Simulation summary

rev-vdW-DF2 predicts that CCHCH(O)CHCC adsorbed on Ru(10-11) has a nearest surface Ru distance from adsorbate C of 1.99 Å, a nearest surface Ru distance from adsorbate O of 2.00 Å, a r_max(C–C), adsorbate-internal bonds of 1.53 Å and a C–O bond length in the adsorbate of 1.46 Å.